When CsLi₂(NH₂)₃ [Cmcm] is calculated with r2SCAN+rVV10 (remark: has imaginary modes), the softest phonon mode frequency (negative if unstable) is -145 1/cm, the frequency of the highest phonon mode is 3498 1/cm and the highest LO phonon frequency at Γ is 3497 1/cm. We ran r2SCAN+rVV10 on UH8C14O6 [C2/m] (remark: has imaginary modes) and found that its softest phonon mode frequency (negative if unstable) is -57 1/cm and its frequency of the highest phonon mode is 3216 1/cm. We ran r²SCAN on Sr₅TaN₄F₂ [Amm2] (remark: has imaginary modes) and found that its softest phonon mode frequency (negative if unstable) is -61 1/cm. When NdSbTe [P4/nmm] is calculated with r2SCAN+rVV10 (remark: has imaginary modes), the softest phonon mode frequency (negative if unstable) is -37 1/cm. We ran r²SCAN on PZT 75/25 [Pm] (remark: has imaginary modes) and found that its softest phonon mode frequency (negative if unstable) is -41 1/cm and its frequency of the highest phonon mode is 805 1/cm. When Ba₂ZnF₈ [C2/m] is calculated with r²SCAN (remark: has imaginary modes), the softest phonon mode frequency (negative if unstable) is -96 1/cm, the frequency of the highest phonon mode is 560 1/cm and the highest LO phonon frequency at Γ is 558 1/cm. When Y4N2Te2Se [C2/m] is calculated with r²SCAN (remark: has imaginary modes), the softest phonon mode frequency (negative if unstable) is -21 1/cm, the frequency of the highest phonon mode is 652 1/cm and the highest LO phonon frequency at Γ is 652 1/cm. We ran r²SCAN on Ca5Ta4O15 [P-3m1] (remark: has imaginary modes) and found that its softest phonon mode frequency (negative if unstable) is -204 1/cm and its frequency of the highest phonon mode is 943 1/cm. We ran r²SCAN on LuGaO₃ [P6₃/mmc] (remark: has imaginary modes) and found that its softest phonon mode frequency (negative if unstable) is -100 1/cm and its frequency of the highest phonon mode is 719 1/cm. When In₂ZrBr₆ [P4/mnc] is calculated with r2SCAN+rVV10 (remark: has imaginary modes), the softest phonon mode frequency (negative if unstable) is -20 1/cm, the frequency of the highest phonon mode is 255 1/cm and the highest LO phonon frequency at Γ is 255 1/cm. We ran r²SCAN on Ag2HfTeO6 [R3] (remark: has imaginary modes) and found that its softest phonon mode frequency (negative if unstable) is -14 1/cm, its frequency of the highest phonon mode is 676 1/cm and its highest LO phonon frequency at Γ is 668 1/cm. We ran r²SCAN on RbAlO2 [Fd-3m] (remark: has imaginary modes) and found that its softest phonon mode frequency (negative if unstable) is -132 1/cm, its frequency of the highest phonon mode is 995 1/cm and its highest LO phonon frequency at Γ is 995 1/cm.